Computed values

monoclinic zirconium dioxide, silicon-yttrium pair (Si_Zr–Y_Zr), charge 0, spin 1/2, about C1 symmetry, nucleus: O with 3 Zr at 2.12 to 2.27 Å and 1 O at 2.18 Å, with the most spin by r2SCAN on HSE06 geometries (remark: a lower, rearranged state exists; in a test radical the isotropic part was over 25% off the all-electron value) => isotropic part of the ¹⁷O hyperfine tensor -71.9 MHz, axial component of the ¹⁷O hyperfine tensor, (A∥ − A_iso)/2 -92.3 MHz
a-HfO₂/a-InGaZn₄O₇ stack, Zn atom (bonded to 2 O at 1.95 to 1.97 Å and 1 Ga at 2.40 Å; 1.6 Å from the defect's centre; 0.6 Å into the amorphous InGaZn4O7 from the interface) at an O vacancy (charge 0; 2.0 Å into the amorphous InGaZn4O7 from the interface) in a stack by r2SCAN ΔSCF on HSE06 geometries (remark: atoms' shifts narrowly missed their lab check; one small model of the interface; includes a wider rearrangement of the stack; atoms move off their sites) => E_B(Zn 2p, with defect) − E_B(Zn 2p, same atom without defect) 0.27 eV
amorphous Ga-Zn oxide (Ga:Zn = 2:1), 48 Ga atoms, defect-free, quenched sample 6 by DFT (r2SCAN) (remark: such values missed their lab check; a learned potential made the glass) => absolute gallium-71 quadrupolar coupling C_Q averaged over all gallium atoms 16.4 MHz, ⟨abs(C_Q)⟩ of ⁷¹Ga over the 39 sites with 4 Ga–O bonds each 17.0 MHz, ⟨abs(C_Q)⟩ of ⁷¹Ga over the 8 sites with 5 Ga–O bonds each 12.8 MHz
SiO₂(101) (α-cristobalite, 4.9 single silanols/nm²), reaction O-SiH2(NHtBu)* + O → O-SiH(NHtBu)* + OH (hydrogen abstraction by a radical; following O-H* + SiH2(NHtBu)2 → O-SiH2(NHtBu)* + tBuNH2; the grafted Si is bonded to one O of the surface), A_cell = 1.63 nm² by rev-vdW-DF2//r2SCAN+rVV10 (remark: not checked against measurements; no saddle was found) => overall barrier for reaction and desorption, taken as the largest uphill energy difference from any earlier to any later state 0.27 eV